DFT results

Compound & Case & Method & Remark & Result \\
\hline
a-As$_{2}$Se$_{3}$ & reaction Se-Se + HCl → Se-Cl + H-Se of one molecule with one Se-Se bond, at one 2.35 Å bond picked for a low transition state and for a low product, with the attacked Se bonded to 1 Se and 1 As, and the leaving Se to 1 Se and 1 As at an angle of 92° to the bond, at the transition state & r2SCAN+rVV10 & a learned potential made the glass; the highest of 2 saddles & Bader effective charge of the Se being attacked -0.14 e; Bader charge q(Se) of the leaving atom -0.14 e; Bader charge of the molecule-derived Cl -0.56 e; QTAIM charge of the transferred H atom 0.20 e \\
polar o-phase (Pca21) ZrO$_{2}$ containing uncompensated O vacancies at a site concentration of 1.56% & (001) film at +2% biaxial strain, Zr32O63 cell, lowest unconstrained path found for polarization reversal in 32 formula units & r2SCAN+rVV10 & - & V$_{TS}$ per cation 35.06 Å³; calculated band gap (at the transition state) 1.6 eV \\